DFT results

PBEsol on r2SCAN+rVV10 geometries gives the W/o-Hf0.5Zr0.5O2/W stack in short circuit ((001)-oriented Pca2_1 film, (110)-oriented metal) (8 cation planes thick, ordered alloy, bcc W strained to fit the film, abrupt single-domain model, polarization counted from cubic fluorite, with 1/2 O removed for each outermost cation at its top interface) (remark: not checked against measurements; such voltages were far off in lab checks, mostly with the wrong sign) a (φn^top − φn^bottom)/e at zero displacement field of -0.33 V. RPBE on r2SCAN+rVV10 geometries predicts that the Ru/o-Hf0.5Zr0.5O2/Ru stack in short circuit ((111)-oriented Pca2_1 film, (0001)-oriented metal) (6 cation planes thick, ordered alloy, hcp Ru strained to fit the film, abrupt single-domain model, polarization counted from cubic fluorite, with 1/2 O removed and 1/2 N added for each outermost cation at its top interface) (remark: not checked against measurements; such voltages were far off in lab checks, mostly with the wrong sign) has a (φn^top − φn^bottom)/e at zero displacement field of -0.22 V. PBEsol on r2SCAN+rVV10 geometries gives a shorted capacitor of polar (Pca21) Hf0.5Zr0.5O2 (001) between Ti-ended TiN(111) electrodes (8 cation planes thick, ordered alloy, rock-salt TiN strained to fit the film, abrupt single-domain model, polarization counted from cubic fluorite, with 1/2 O removed for each outermost cation at its top interface) (remark: not checked against measurements; such voltages were far off in lab checks, mostly with the wrong sign) a (φn^top − φn^bottom)/e at zero displacement field of 0.14 V. RPBE on r2SCAN+rVV10 geometries predicts that a short-circuited metal-insulator-metal stack (metal: Al(111), insulator: wurtzite Al0.67Sc0.33N(0001)) (8 cation planes thick, ordered alloy with zigzag chains of the rarer cation, fcc Al strained to fit the film, abrupt single-domain model, with 1/3 O added for each outermost cation at its top interface) (remark: not checked against measurements; an electrode reconstructed; such voltages were far off in lab checks, mostly with the wrong sign) has a (φn^top − φn^bottom)/e at zero displacement field of 0.39 V.